We ran r²SCAN on PbCoLaN (P4/nmm, tetragonal) and found that its formation energy is -0.41 eV/atom.